With r2SCAN+SOC, we obtain for hexagonal InFeO3 (P63/mmc) (remark: not the ground state) a maximum local spin moment of 4.134 Bohr magnetons and a magnitude of the largest atomic orbital magnetic moment of 0.017 Bohr magnetons.
With LDA+SOC, we obtain for ZnMn3Te4 (R3m) (remark: not the ground state) a maximum local spin moment of 4.206 Bohr magnetons and a magnitude of the largest atomic orbital magnetic moment of 0.046 Bohr magnetons.
With PBEsol+SOC, we obtain for NiO3Sn (R-3) (uniaxial [11-20] strain of -2.25%) a maximum local spin moment of 1.557 Bohr magnetons and a magnitude of the largest atomic orbital magnetic moment of 0.153 Bohr magnetons.
Calculations on CrInLi2O4 (C2/m) with r2SCAN0 yield a maximum local spin moment of 2.897 Bohr magnetons.
Calculations on HgMg2MnTe4 (P3m1) with M11 (remark: not the ground state) yield a maximum local spin moment of 4.832 Bohr magnetons.
Calculations on Ba2InO6Ru (Fm-3m) with PBEsol+U (remark: not the ground state) yield a maximum local spin moment of 1.888 Bohr magnetons.
Calculations on C4CrHfSi2 (P3m1) (lattice fixed to that of HfMoSi2C4) with HSE06 yield a maximum local spin moment of 2.158 Bohr magnetons.
Calculations on Sm2O2S (P-3m1) with HSE06 yield a maximum local spin moment of 4.895 Bohr magnetons.
With r2SCAN+rVV10, we obtain for B2FeInO6 (R-3) (uniaxial [11-20] strain of +1%) (remark: not the ground state) a maximum local spin moment of 4.131 Bohr magnetons.
With HSE06, we obtain for AgTbTe2 (P-421m) (under 1 GPa) a maximum local spin moment of 5.917 Bohr magnetons.
Calculations on CoF6Zr (R-3) (under 3 GPa) with HISS yield a maximum local spin moment of 2.751 Bohr magnetons.
Calculations on La2Mn2O3Te2 (I4/mmm) (-0.8% (100) biaxial strain) with HSE06 (remark: doubtful: the result may have an error that comes from the set-up or the analysis) yield a maximum local spin moment of 4.237 Bohr magnetons.
Calculations on CoLu2MgO6 (R-3) with r²SCAN yield a maximum local spin moment of 0.843 Bohr magnetons.
Calculations on CsF6Fe (R-3m) (lattice fixed to that of FrFeF6) with HSE06 yield a maximum local spin moment of 2.628 Bohr magnetons.
With rVV10, we obtain for S6TiVZr (Cm) (lattice fixed to that of ZrTiSnS6) a maximum local spin moment of 1.030 Bohr magnetons.
Calculations on GdRbS2 (R-3m) with TASK yield a maximum local spin moment of 6.766 Bohr magnetons.